Computed values

Q: What does r2SCAN+rVV10//rev-vdW-DF2 give for Co(0001): cyclo[C(CHCH2)CHCHCHCH]* → cyclo[C(CHCH)CHCHCHCH]* + H* (remark: the same calculation in rev-vdW-DF2 missed its lab check)?
A: The ETS − EIS, with the adsorbed reactant as initial state is 0.58 eV.

Q: What does r2SCAN+rVV10//rev-vdW-DF2 give for the loss of one O atom from adsorbed RhO(CH2CHCHCH2) to the Rh(211) surface, leaving Rh(CH2CHCHCH2)* and O* (remark: the same calculation in rev-vdW-DF2 missed its lab check; the slab's lower magnetic state isn't used)?
A: The ETS − EIS, with the adsorbed reactant as initial state is 0.37 eV.

Q: What does optB88-vdW//rev-vdW-DF2 give for splitting of chemisorbed Cu(C2H5) into adsorbed Cu(C2H4) and a hydrogen adatom on Al-terminated θ-CuAl2(001) (remark: the same calculation in rev-vdW-DF2 missed its lab check; the barrier may be too low, as DFT didn't follow the whole path)?
A: The ETS − EIS, with the adsorbed reactant as initial state is 0.90 eV.

Task: estimate the RPBE//rev-vdW-DF2 result for the reaction Al(C2H5)Cl2* → Al(C2H5)Cl* + Cl* on Al-terminated RuAl(100).
Answer: ETS − EIS, with the adsorbed reactant as initial state 0.44 eV and Ea,app (from the gas-phase reactant) -0.87 eV

Task: estimate the RPBE//rev-vdW-DF2 result for the reaction TaF3* → TaF2* + F* on N-terminated ε-TaN(10-11).
Answer: ETS − EIS, with the adsorbed reactant as initial state 0.34 eV and Ea,app (from the gas-phase reactant) -3.38 eV

Q: What does optB88-vdW//rev-vdW-DF2 give for dissociation of adsorbed H2 into 2 adsorbed H atoms on Ru(0001) at an I precoverage of 5.9 nm⁻² (1.02 nm² cell) (remark: the same calculation in rev-vdW-DF2 missed its lab check on clean surfaces' barriers)?
A: The ETS − EIS, with the adsorbed reactant as initial state is 0.11 eV, the activation barrier for the back reaction starting from separately adsorbed products is 0.29 eV, the Ea,app (from the gas-phase reactant) is -0.32 eV and the change in transition-state energy from the clean surface, with both energies relative to the gas is 0.07 eV.

Task: estimate the rev-vdW-DF2 result for the reaction SiH2Cl2* → SiH2Cl* + Cl* on Si-terminated CoSi2(111) precovered with 6.3 CH2CHCH2 per nm² (1.12 nm² cell) (remark: this method missed its lab check on clean surfaces' barriers; the surface itself rearranges; the layer rearranges into a higher form than its reference, and a lower one may exist; the search may have missed a lower arrangement of the layer; only an estimate, as no saddle converged).
Answer: ETS − EIS, with the adsorbed reactant as initial state 6.88 eV and activation barrier for the back reaction starting from separately adsorbed products 6.14 eV

Task: estimate the rev-vdW-DF2 result for the loss of one Cl atom from adsorbed AlCl3 to the Mo(111) surface, leaving AlCl2* and Cl* (remark: this method missed its lab check; it probably has a faster way to split).
Answer: ETS − EIS, with the adsorbed reactant as initial state 0.29 eV and Ea,app (from the gas-phase reactant) -3.63 eV

Q: What does r2SCAN+rVV10//rev-vdW-DF2 give for RuCl(CO)(a) → Ru(CO)(a) + Cl(a) on the (110) face of CsCl-prototype RuSi terminated by both Ru and Si (remark: the same calculation in rev-vdW-DF2 missed its lab check)?
A: The ETS − EIS, with the adsorbed reactant as initial state is 0.99 eV.

Q: What does optB88-vdW//rev-vdW-DF2 give for the reaction AlHI2* → AlI2* + H* on Al/Ni-terminated NiAl(110) (remark: the same calculation in rev-vdW-DF2 missed its lab check)?
A: The ETS − EIS, with the adsorbed reactant as initial state is 0.09 eV and the Ea,app (from the gas-phase reactant) is -2.03 eV.

Q: What does rev-vdW-DF2 give for the reaction SiCl2F* → SiClF* + Cl* on Si-terminated NiSi2(111) (remark: this method missed its lab check)?
A: The ETS − EIS, with the adsorbed reactant as initial state is 0.79 eV.

Q: What does rev-vdW-DF2 give for the adsorbed-state dissociation Ir(CH3NC(CH3)NCH2)* → Ir* + CH3NC(CH3)NCH2* on IrAl(110) terminated by both Al and Ir (remark: this method missed its lab check; the barrier may be too low, as DFT didn't follow the whole path)?
A: The ETS − EIS, with the adsorbed reactant as initial state is 0.95 eV.

Task: estimate the rev-vdW-DF2 result for the surface reaction SiHN(C(CH3)(NCH3))(CH3)(ads) → SiN(C(CH3)(NCH3))(CH3)(ads) + H(ads) on δ-Ni2Si(100) (Ni termination, b < a < c setting) (remark: this method missed its lab check; the surface itself rearranges).
Answer: ETS − EIS, with the adsorbed reactant as initial state 0.12 eV

Task: estimate the rev-vdW-DF2 result for the dissociation of SiCl2CH3* into SiClCH3* and Cl* on the Si-terminated TiSi(210) surface (lattice parameters b < c < a) (remark: this method missed its lab check).
Answer: ETS − EIS, with the adsorbed reactant as initial state 0.12 eV

Task: estimate the rev-vdW-DF2 result for the loss of one H atom from adsorbed HN(CH3)2 to the Cu(111) surface, leaving CH3NHCH2* and H* (remark: this method missed its lab check).
Answer: ETS − EIS, with the adsorbed reactant as initial state 1.30 eV and Ea,app (from the gas-phase reactant) 0.43 eV

Q: What does RPBE//rev-vdW-DF2 give for the reaction CH2* → CH* + H* on Si-terminated tetragonal WSi2(112) (remark: the surface itself rearranges)?
A: The ETS − EIS, with the adsorbed reactant as initial state is 0.82 eV.

Q: What does rev-vdW-DF2 give for the reaction MoOCl2* → MoOCl* + Cl* on Mo/N-terminated β-Mo2N(001) (remark: this method missed its lab check)?
A: The ETS − EIS, with the adsorbed reactant as initial state is 0.02 eV.

Q: What does optB88-vdW//rev-vdW-DF2 give for the reaction C6H6* → CHCHCHCHCHCH* on Al-terminated γ-TiAl(110) (remark: the same calculation in rev-vdW-DF2 missed its lab check)?
A: The ETS − EIS, with the adsorbed reactant as initial state is 1.53 eV and the Ea,app (from the gas-phase reactant) is 0.97 eV.

Task: estimate the r2SCAN+rVV10//rev-vdW-DF2 result for the reaction Al(N(CH3)2)(Cp)* → Al(N(CH3)2)* + (Cp)* on Al-terminated Al3Ta(110) (remark: the same calculation in rev-vdW-DF2 missed its lab check).
Answer: ETS − EIS, with the adsorbed reactant as initial state 1.49 eV

Q: What does rev-vdW-DF2 give for the loss of one H atom from adsorbed CH3CNHCH2 to the Ir(111) surface, leaving CH3CNHCH* and H* (remark: this method missed its lab check)?
A: The ETS − EIS, with the adsorbed reactant as initial state is 0.49 eV.

Task: estimate the rev-vdW-DF2 result for SiF2I2_ads → SiF2I_ads + I_ads on silicon-terminated NbSi2(10-12) (remark: this method missed its lab check; the saddle is mainly another motion than the bond's breaking).
Answer: ETS − EIS, with the adsorbed reactant as initial state 0.14 eV and Ea,app (from the gas-phase reactant) -0.41 eV

Q: What does r2SCAN+rVV10//rev-vdW-DF2 give for the step c-[CH(SiCl3)CHCHCHCH](ad) → c-[CH(SiCl2)CHCHCHCH](ad) + Cl(ad) on the Si-terminated (112) facet of tetragonal-phase MoSi2 (remark: the same calculation in rev-vdW-DF2 missed its lab check)?
A: The ETS − EIS, with the adsorbed reactant as initial state is 1.90 eV and the Ea,app (from the gas-phase reactant) is -0.11 eV.

Q: What does rev-vdW-DF2 give for the elementary step *Al(acac)I → *AlI + *acac over Al/Sc-terminated Al3Sc(111) (acac: acetylacetonate) (remark: this method missed its lab check; DFT didn't follow the whole path)?
A: The ETS − EIS, with the adsorbed reactant as initial state is 0.93 eV.

Q: What does optB88-vdW//rev-vdW-DF2 give for cyclo[CH2CH2CH2CHCH]* → cyclo[CH2CH2CHCHCH]* + H* on Al/Co-terminated CoAl(110) (remark: the same calculation in rev-vdW-DF2 missed its lab check)?
A: The ETS − EIS, with the adsorbed reactant as initial state is 0.54 eV and the Ea,app (from the gas-phase reactant) is -0.72 eV.